Computed values

The (110) surface of Sc3RhAu2 (P4/mmm) (9.3 Å film) was studied in vdW-DF3-opt2 (remark: doubtful), where its near-Fermi-level density of states (DOS, window half-width ≈ 0.2 eV) equals 0.708 states/eV per atom. Zr2Ru3In (P4/mmm) was studied in r²SCAN, where its cell parameter a equals 3.258 Å and its c-axis lattice parameter equals 9.624 Å. Within OFR2, MgY3O (R-3m) is found to have a near-Fermi-level density of states (DOS, window half-width ≈ 0.4 eV) of 0.700 states/eV per atom. Within HSE, the point defect Cu(Rh) in BaRhPt2Ga4 (R-3m) (1/4 substitution) is found to have an energy of substitution of 1.2 eV.